DFT results

1. calcium zinc nitride Ca₂ZnN (Cmcm): GGA-PBEsol atomic volume 19.8 Å^3/atom
2. tetrachlorodiphosphine (P1̄), (101̄) surface: r2SCAN+rVV10 E_surf 0.12 J/m2
3. hP12-tungsten diboride: r²SCAN net spin moment 0.00 μB per atom
4. barium cadmium chloride BaCd₂Cl₆ (P3̄1m): AFQMC on cohesion (with the RPA's size correction) cohesive energy from auxiliary-field quantum Monte Carlo 3.235 eV per atom, correlation share of E_coh 25 %
5. InGeSe (R3̄m): GW (G0W0 from HSE06) calculated band gap 1.03 eV
6. MnCo3Ga4 (P4/mmm), j: 0.4, double counting: fixed, bands: pbesol, kelvin: 600: PBEsol+DMFT at 600 K with J = 0.4 eV and a fixed double counting smaller of the magnetic-ion shares of the valence and conduction band edge states in DMFT, taken as 0 when no gap exists or a wide band sets it 0.00 %
7. intermetallic YCuPb (P6₃mc), (101̄2) surface: r²SCAN E_surf 1.10 J/m2
8. magnesium nickel oxide MgNi₂O₃ (P3̄m1): r²SCAN E_form -1.77 eV per atom
9. sodium silver fluoride NaAgF₂ (R3̄m): derived from AFQMC on cohesion (with the RPA's size correction) cohesive energy gain due to electron correlation 1.17 eV per atom
10. strontium gold oxide SrAuO₂ (C2/m): HSE E_form -1.49 eV per atom
11. silver copper tantalum telluride Ag₂CuTaTe₄ (P4̄2m): r2SCAN+rVV10 calculated band gap 1.29 eV
12. Na4RuO4 (P-1): r²SCAN net spin moment 0.00 μB per atom